Cl-terminated m-HfO2(-111) (9.2 Cl nm⁻²), top Hf atom (originally bonded to 4 O and 3 Cl) carrying 1 HCOO (the surface has 1 Cl fewer), surface area of 1.31 nm² per cell; r²SCAN+rVV10 (remark: a state may be metastable; includes the strain of a crowded layer); Bader charge of the Hf atom 2.56 e; total Bader charge of the ligands -0.71 e; outward displacement of the Hf atom 2.66 Å; length of the Hf atom's shortest bond to the surface 2.07 Å; number of the Hf atom's remaining bonds to the surface 2
(100)-oriented HfF4 surface, top Hf atom (originally bonded to 6 F) carrying 1 CF3COO (the surface has 1 F fewer), surface area of 1.52 nm² per cell; r²SCAN+rVV10; Bader charge of the Hf atom 2.90 e; total Bader charge of the ligands -0.66 e; outward displacement of the Hf atom -0.03 Å; length of the Hf atom's shortest bond to the surface 2.01 Å; number of the Hf atom's remaining bonds to the surface 5
HfO2(-111) (monoclinic, fluorinated surface, 18.3 F/nm²), top Hf atom (originally bonded to already come out onto the surface, 6.3 Å from its site, and has 6 F) carrying 4 NMe2 (the surface has 4 F fewer), for a reconstructed variant of the surface, lateral cell area 1.31 nm²; r²SCAN+rVV10 (remark: a state may be metastable; includes a rearrangement of the surface; the surface has many rebuilt forms, and lower ones may exist; the surface is metastable, as it has a lower form); Bader charge of the Hf atom 2.43 e; total Bader charge of the ligands -2.18 e; outward displacement of the Hf atom 0.20 Å; length of the Hf atom's shortest bond to the surface 2.36 Å; number of the Hf atom's remaining bonds to the surface 1